- monoclinic Cu2HgGeS3Se [Cm]: MACE-MPA-0 (machine-learned potential) bulk modulus K 61 GPa
- rhombohedral Sr2SnI6 [R-3m], neutral hydrogen interstitial, supercell of 36 atoms: rVV10 calculated energy separation between the highest filled and lowest empty states 0.637 eV
- triclinic Ta5Ni4P4 [P-1], neutral phosphorus vacancy defect, supercell of 26 atoms: HISS DOS within ~0.4 eV of EF 0.305 states/eV per atom
- hexagonal pentatitanium trisilicide (Ti5Si3) [P63/mcm]: optPBE-vdW DOS within ~0.4 eV of EF 0.751 states/eV per atom
- monoclinic BaSrPtO3(100) surface [C2/m], t_film = 19.4 Å: HSE06 hybrid DFT ⟨dNN⟩ 2.213 Å, slab thickness d between the centres of the outermost atoms 17.11 Å, separation of the closest pair of atoms 2.012 Å
- Fe4Pt3Pd2 [C2/m]: HSE06 hybrid DFT DOS within ~0.2 eV of EF 0.337 states/eV per atom, spin polarization ratio near the Fermi energy -38.56 %, largest atomic spin magnetic moment 3.553 Bohr magnetons
- rhombohedral MgCu2Se2(11-20) surface [R-3m], t_film = 15.7 Å: r2SCAN meta-GGA E_surf 0.5 J/m²
- triclinic TaMo3Se7Cl [P1], middle impurity pair: MS0 DOS within ~0.4 eV of EF 0.448 states/eV per atom
- orthorhombic Sr2CaP4(010) surface [Fdd2], t_film = 4.3 Å: SCAN ionisation energy 3.3 eV
- rhombohedral Li2AgTlCl6 [R3], aluminum at the thallium position, on 1 of 4 sublattice sites: r2SCAN meta-GGA ΔE_sub -3.4 eV
- rhombohedral ZnAlSbTe(11-20) surface [R3m], t_film = 6.5 Å: TM conduction band minimum below the vacuum level 4.5 eV
- BaTaRhO6 [P312], (11-20) surface, 5.3 Å film: PET-OMat-S (machine-learned potential) E_surf 0.6 J/m²